Computed values

Task: estimate the HSE06 result for Mn6Fe6Co2Ni (#8).
Answer: density of states within about 0.4 eV of the Fermi level 0.942 states/eV per atom

Task: estimate the MS-PBEl result for Ti2CN (#2).
Answer: density of states within about 0.4 eV of the Fermi level 0.302 states/eV per atom

Task: estimate the LDA result for a neutral missing aluminum atom (12-fold site) in Ti2Co3Al3 (#99) (32-atom cell).
Answer: density of states within about 0.4 eV of the Fermi level 0.715 states/eV per atom

Task: estimate the PBEsol result for a neutral niobium-on-zirconium antisite defect in ZrTiNbN3 (#107) (30-atom cell).
Answer: density of states within about 0.4 eV of the Fermi level 0.420 states/eV per atom